DFT results

one Ir atom on free-standing pristine monolayer GaS was studied in r2SCAN+rVV10 (remark: not checked against measurements; a trap on the path costs more to leave), where its trans-sheet penetration energy barrier measured from the as-landed position equals 0.38 eV.

one Ru atom on free-standing graphene with a divacancy was studied in HSE06+rVV10 on r2SCAN+rVV10 geometries (remark: not checked against measurements; leaving the opening costs more), where its trans-sheet penetration energy barrier measured from the as-landed position equals 1.36 eV.